Simulation summary

amorphous In-Ga-Zn-O (In:Ga:Zn = 1:3:2), O atom (bonded to 1 Ga and 2 Zn at 1.79 to 1.94 Å) (the higher in coupling of 2 such), defect-free, quenched sample 2 | r2SCAN meta-GGA (remark: such values missed their lab check; a learned potential made the glass) | C_Q(¹⁷O) 4.51 MHz | η (EFG) 0.72
amorphous Ga2O3, O atom (bonded to 3 Ga; 2.56 Å from the defect) at an O vacancy holding two H (charge +2; as one H on metal and a hydroxyl; the missing O was bonded to 3 Ga; nearest metals Ga at 1.8 Å, Ga at 1.9 Å, Ga at 2.2 Å, Ga at 2.8 Å and Ga at 2.9 Å) | HSE06 on r²SCAN geometries (remark: such values missed their lab check; a learned potential made the glass) | C_Q(¹⁷O) 4.73 MHz
Ge(111), with one Cl on each top Ge atom, etch step (*Ge)3GeCl + HCl(g) → (*Ge)2GeCl2 + *GeH (HCl breaking the Ge-Ge back bond), 1.25 nm² cell | r²SCAN+rVV10 | Ge-Cl separation at the saddle point (bond formed in the reaction) 2.33 Å | Ge-H separation at the saddle point (bond formed in the reaction) 1.78 Å | r(Cl-H) at the TS, bond broken 1.51 Å | Ge···Ge separation in the transition state, a bond that is broken 3.05 Å | lower-bound estimate of the imaginary harmonic frequency at the transition state 560 cm-1
atomic Cu adsorbed on Al-terminated θ-CuAl2(001) precovered with 2.7 Al per nm², 1.46 nm² cell | rev-vdW-DF2 | shortest Cu-Al distance (adsorbate Cu, surface Al) 2.44 Å
HfSiO4 (I41/amd), vacancy of O next to a vacancy of O, charge +1, spin 1/2, about C2v symmetry, nucleus: Hf with 7 O at 2.03 to 2.25 Å, 3.67 Å from the atom with the most spin, mean of 2 alike | PBEsol on HSE06 geometries | integrated spin magnetization in the atom's Voronoi volume 0.103 electrons
BaPd (Cmcm), r2SCAN structure, axes a < c < b | PBEsol + Boltzmann transport with a constant mean free path (remark: the same calculation in r2SCAN missed its lab check; the mean Hall coefficient's sign depends on the scattering that is assumed; so anisotropic that a polycrystal's value can lie far from the mean) | ordinary Hall coefficient R_0 at 295 K in a weak field parallel to a (negative for electron-like carriers) -2.92 ×10⁻¹⁰ m³/C | normal Hall coefficient at 295 K (low field along b, negative for n-type conduction) 47.6 ×10⁻¹⁰ m³/C | initial slope dρ_H/dB of the ordinary Hall resistivity at 295 K for B ∥ c (negative if electron-like) -73.0 ×10⁻¹⁰ m³/C | directionally averaged low-field Hall coefficient R_0 at T = 295 K -9.45 ×10⁻¹⁰ m³/C
2H-aluminum nitride, Zn interstitial (Zn_i), neutral, averaged over directions | PBEsol (partly with r²SCAN force constants) + T-matrix and Boltzmann transport (remark: the same calculation in r2SCAN missed its lab check) | 300 K lattice thermal conductivity at a defect density of 1E17 cm-3 311 W/m·K | κ_lat(300 K) at a defect concentration of 1×10¹⁸ cm⁻³ 300 W/m·K | lattice thermal conductivity at 300 K for a defect concentration of 1 × 10¹⁹ cm⁻³ 234 W/m·K | phonon thermal conductivity at 300 K and a defect density of 1 × 10²⁰ cm⁻³ 103 W/m·K | κ_lat(300 K) at a defect concentration of 1×10²¹ cm⁻³ 32.3 W/m·K
the Σ3 (55-7)/(-1-13)[1-10] asymmetric tilt grain boundary in fcc Al | PBEsol + Landauer transport (remark: the same calculation in r2SCAN missed its lab check; a lower structure may exist) | specific resistance 0.240 fΩ m² | mean electron reflection probability for incidence from the (55-7) grain 25.4 % | mean electron reflection probability for incidence from the (-1-13) grain 27.5 % | Landauer conductance per unit area 1.101 ×10¹⁵ S/m²
alpha-quartz SiO2 (P3221), interstitial F next to interstitial F, charge -1, spin 1/2, about C1 symmetry, nucleus: Si with 2 F at 1.66 to 1.70 Å and 4 O at 1.68 to 1.85 Å, 1.85 Å from the atom with the most spin | HSE06 hybrid DFT (remark: this charge is never the stable one; HSE06, which gave the structure, may spread the hole too far; the isotropic part lacks core polarization) | A_iso(²⁹Si) 18.2 MHz | silicon-29 dipolar hyperfine coupling constant (A∥ − A_iso)/2 0.24 MHz
the gas-phase reaction AlH2(iBu) → AlH + isobutane | CCSD(T)//PBE0-D3(BJ) (remark: not checked against measurements) | 298 K reaction enthalpy 100.0 kJ mol⁻¹
gas-phase silylation reaction SiH3N(CH3)2 + Si2H6 → CH3N(CH3)SiH2SiH3 + SiH4 | transition-state theory with Eckart tunneling on r²SCAN-D4//ωB97X-D3(BJ) (remark: not checked against measurements) | log10 of the high-pressure-limit rate constant (cm³ molecule⁻¹ s⁻¹) at 100 °C -44.1 | log10 of the high-pressure-limit rate constant (cm³ molecule⁻¹ s⁻¹) at 200 °C -38.0 | log10 of the high-pressure-limit rate constant (cm³ molecule⁻¹ s⁻¹) at 300 °C -34.0 | log10 of the high-pressure-limit rate constant (cm³ molecule⁻¹ s⁻¹) at 400 °C -31.2
bare Cu(111), reaction [CH3S]* + Hf(NMe2)4 → NMe2* + [CH3S]Hf(NMe2)3 (Hf(NMe2)4 = tetrakis(dimethylamido)hafnium) at a full inhibitor layer of methanethiol (bound by MeSH → CH3S* + ½ H2; 6.1 per nm²), 1.48 nm² cell | optB88-vdW//r²SCAN+rVV10 (remark: not checked against measurements; a lower path may exist; an unconfirmed saddle) | apparent activation energy relative to the separated reactants 1.49 eV | reaction barrier from the adsorbed state 2.37 eV
interstitial oxygen near the interface between amorphous HfO2 and the underlying amorphous InGaZnO4, 3.9 Å into the amorphous HfO2 from interface 1, bonded to 3 Hf + 1 O at charge +2, bonded to 3 Hf at charge -2 | TASK (remark: one site in one model; shallow levels aren't counted; includes a wider rearrangement of the stack; the defect moves or rebonds away from this site; its depth differs with its charge) | thermodynamically stable charge state with E_F at the valence band maximum of amorphous InGaZnO4 1 e | stable charge state at the CBM of amorphous InGaZnO4 -2 e
tetragonal zirconia, Na interstitial (Na_i) | r²SCAN with HSE06 band edges + a polaron self-interaction correction (remark: a lower state may be missing) | ZPL energy for hole capture by the 0 charge state 5.24 eV | relaxation energy E_rel (hole capture, initial charge 0) 0.67 eV | mean phonon energy E_ph for capture of a hole by the 0 charge state 71 meV | HR factor S, lower limit (h⁺ capture, charge state 0) 9.4 | crossing-point barrier for nonradiative multiphonon hole capture by the center in charge state 0 7.77 eV | emission linewidth at 300 K for hole capture by the 0 charge state 0.55 eV
free pair of neutral neon and palladium atoms, lowest electronic state found, relative to the separate atoms | scalar-relativistic MP2 (remark: not checked against measurements) | potential energy of interaction with the atoms 0.25 Å apart 5284.3 eV | potential energy of interaction with the atoms 0.3 Å apart 3445.6 eV | potential energy of interaction with the atoms 0.35 Å apart 2371.3 eV | potential energy of interaction with the atoms 0.4 Å apart 1702.5 eV | potential energy of interaction with the atoms 0.45 Å apart 1243.8 eV | potential energy of interaction with the atoms 0.5 Å apart 908.9 eV
an isolated pair of neutral Be and Rb atoms, lowest electronic state found | scalar-relativistic r²SCAN | HOMO energy at 1.4 Å -2.87 eV | HOMO energy at 1.5 Å -2.87 eV | HOMO energy at 1.6 Å -2.85 eV | HOMO energy at 1.8 Å -2.76 eV | HOMO energy at 2 Å -2.62 eV | HOMO energy at 2.2 Å -2.32 eV
amorphous In-Ga-Zn oxide (In:Ga:Zn = 3:1:2), O atom (neighbours In at 2.10 Å (which has 5 O), In at 2.19 Å (5 O), In at 2.20 Å (6 O), In at 2.22 Å (6 O)), defect-free, quenched sample 1, 1 eV broadening, energy scale calibrated to ZnO's measured peak | LAK with a full core hole on r²SCAN geometries (remark: not checked against measurements; a learned potential made the glass) | O K-edge absorption cross section at the 1st of 3 peaks 1.13 Mb | maximum cross-section σ_max of O K-edge absorption peak 2 of 3 0.73 Mb | σ_abs at the 3rd of 3 O K-edge peaks 0.33 Mb
interstitial H in amorphous In-Ga-Zn-O with an In:Ga:Zn atomic ratio of 3:1:1, mean over samples | HISS (remark: a learned potential made the glass; the activation energy is too high, to judge by measurements) | macroscopic migration barrier, highest saddle on the easiest long-range path minus deepest-site energy, q = +1 1.45 eV
gaseous NiI2, 10 Pa in 100 Pa of N2 | unimolecular rate theory on ωB97M(2)//PBE0-D3(BJ) (remark: the same calculation in ωB97M-V missed its lab check on main-group rates; spin-orbit coupling is treated only roughly) | log10 of an upper bound on the total one-step unimolecular decomposition rate in s⁻¹ at 100 °C -19.8 | log10 of an upper bound on the total one-step unimolecular decomposition rate in s⁻¹ at 200 °C -13.5 | log10 of an upper bound on the total one-step unimolecular decomposition rate in s⁻¹ at 300 °C -9.4 | log10 of an upper bound on the total one-step unimolecular decomposition rate in s⁻¹ at 400 °C -6.6 | T(k_tot,upper = 0.01 s⁻¹) for one-step unimolecular decomposition 680 °C
gas-phase dissociative electron attachment e⁻ + AlMe3(AsH3) → AlMe2(AsH3)⁻ + CH3 | PBE0-D3(BJ)//ωB97X-D3(BJ) (remark: not checked against measurements) | thermochemical threshold E_th(0 K) 2.71 eV
IGZO (InGaZnO4) (P2/m), F–Si complex (F_i–Si_Ga), Ga and Zn ordered in rows, charge +1, spin 1/2, about C1 symmetry | PBEsol on HSE06 geometries (remark: a lower, rearranged state exists) | spin population summed over all F atoms 0.04 electrons | spin population summed over all Ga atoms 0.00 electrons | spin population summed over all In atoms 0.00 electrons | spin population summed over all O atoms 0.92 electrons | spin population summed over all Si atoms 0.00 electrons | spin population summed over all Zn atoms 0.04 electrons
Ir(SiH3)(g) dissociating to Ir(g) and SiH3(g) | CCSD(T)//ωB97X-D3(BJ) (remark: not checked against measurements) | bond dissociation energy at 0 K 3.09 eV
gas-phase dissociation Al(NEt2)⁺ → Al⁺ + NEt2 | ωB97M-V//ωB97X-D3(BJ) (remark: not checked against measurements) | energy of dissociation at 0 K 1.73 eV
Ti-site-substituted SrTiO3 in the perovskite structure (1 Hf per 4 f.u.), (001) film at +3% biaxial strain, space group P2, pseudocubic axes a ≤ b, single domain at 0 K and fixed strain | r²SCAN+rVV10 with PBEsol's Born charges and ε∞ (remark: this method missed its lab check; a very soft mode makes the permittivity uncertain normal to the film; for one orientation of the dopants; the cell is polar, so this may be a frozen ferroelectric's response; omits the quantum motion that keeps real SrTiO3 non-polar) | lowest principal value of the static dielectric constant κ 40.9 | second-largest principal static dielectric constant 60.3 | largest principal static dielectric constant 164